First-principles data

gas-phase dissociation ZnCl(OiPr) → ZnCl + OiPr; CCSD(T)//ωB97X-D3(BJ) (remark: not checked against measurements); energy required to break the bond at T = 0 K: 3.88 eV